DFT results

We ran LDA on ordered Hf0.5Zr0.25Ti0.25O2 (P-42m, tetragonal) and found that its heat of formation is -3.8 eV/atom.
We ran vdW-DF-C09 on ordered NaTa0.5Nb0.5O3 (R3, rhombohedral) and found that its heat of formation is -2.9 eV/atom.
We ran PBE on ordered InP0.5As0.5 (Pmn21, orthorhombic) and found that its heat of formation is -0.2 eV/atom.
We ran PBEsol on Ru2SiO (P-6m2) and found that its heat of formation is -0.3 eV/atom.
When Nb3Te4 (P63/m, hexagonal) is calculated with rSCAN (remark: doubtful: it includes the strain energy of another functional's geometry), the heat of formation is -0.6 eV/atom.
When ordered Cs0.5Rb0.5Ga3 (Cm, monoclinic) is calculated with revPBE (remark: doubtful: it includes the strain energy of another functional's geometry), the heat of formation is -0.2 eV/atom.
We ran SevenNet-l3i5 (machine-learned potential) on RbBiO2 (R-3m, rhombohedral) and found that its heat of formation is -1.3 eV/atom.
When Rb2Mg5Sn3 (I4/mmm, tetragonal) is calculated with LDA, the heat of formation is -0.3 eV/atom.
When TaSbO5 (C2/m) is calculated with PBE, the heat of formation is -2.0 eV/atom.
We ran PBE on AgZn2InSe4 (I-42m, tetragonal) (remark: doubtful: it includes the strain energy of another functional's geometry) and found that its heat of formation is -0.5 eV/atom.
When Nb4N2O (P-6m2, hexagonal) is calculated with PBEsol, the heat of formation is -1.0 eV/atom.
When Pt2Ge (P63/mmc, hexagonal) is calculated with PBEsol, the heat of formation is -0.3 eV/atom.
We ran PBEsol on BNbC2 (P3m1, trigonal) and found that its heat of formation is 0.6 eV/atom.
When ordered PdNi3Ge0.5Si3.5 (Pm, monoclinic) is calculated with LDA (remark: doubtful: it includes the strain energy of another functional's geometry), the heat of formation is -0.6 eV/atom.
When GeMoN2F4 (Amm2, orthorhombic) is calculated with PBE+D2 (remark: doubtful: it includes the strain energy of another functional's geometry), the heat of formation is -1.5 eV/atom.
We ran rVV10 on ordered MoS0.5Se1.5 (P3m1, trigonal) (remark: doubtful: it includes the strain energy of another functional's geometry) and found that its heat of formation is -0.7 eV/atom.
We ran RPBE on ordered Sn0.5Si0.5O2 (P21, monoclinic) (remark: doubtful: it includes the strain energy of another functional's geometry) and found that its heat of formation is -1.8 eV/atom.
When TiSnS3Se (P3m1, trigonal) is calculated with PBE+D3(BJ), the heat of formation is -0.9 eV/atom.
When MnTi2HfO6 (R3) is calculated with LDA (remark: doubtful: it includes the strain energy of another functional's geometry), the heat of formation is -3.1 eV/atom.
We ran PBEsol on bismuth tantalate (BiTaO4) (Cmmm, orthorhombic) and found that its heat of formation is -2.1 eV/atom.
When LaInSeTe (R3m, rhombohedral) is calculated with PBE, the heat of formation is -1.3 eV/atom.
We ran PBE+D4 on ordered GaTe0.25Se0.75 (P3m1, trigonal) (remark: doubtful: it includes the strain energy of another functional's geometry) and found that its heat of formation is -0.5 eV/atom.
We ran PBEsol on sodium antimonate (NaSbO3) (P4/mbm, tetragonal) and found that its heat of formation is -1.5 eV/atom.
When LiDy2Co2 (P4/mbm) is calculated with PBE, the heat of formation is -0.1 eV/atom.
When SrNi2AuGe (P4/nmm, tetragonal) is calculated with PBE, the heat of formation is -0.3 eV/atom.
When ordered CdS0.25Se0.5Te0.25 (Pm, monoclinic) is calculated with PET-MAD-S 1.6 (machine-learned potential), the heat of formation is -0.7 eV/atom.
When AuAlTeSe (P4/nmm, tetragonal) is calculated with PBE (remark: doubtful: it includes the strain energy of another functional's geometry), the heat of formation is -0.2 eV/atom.
When GaBSb2 (P3m1, trigonal) is calculated with LDA, the heat of formation is 0.3 eV/atom.
We ran PBE on CoPdCu (P-3m1) (remark: doubtful: it includes the strain energy of another functional's geometry) and found that its heat of formation is 0.1 eV/atom.
We ran PBE on TbLa2Mn3Ge7 (Amm2) and found that its heat of formation is -0.4 eV/atom.
We ran r2SCAN on silica (SiO2) (P6222, hexagonal) (remark: doubtful: it includes the strain energy of another functional's geometry) and found that its heat of formation is -3.0 eV/atom. Experiment gives SiO2 (phase not stated) a formation enthalpy of -217.7 kcal/mol (298 K, crystalline).
When Re2HgGa (P4/mmm, tetragonal) is calculated with PBEsol, the heat of formation is 0.7 eV/atom.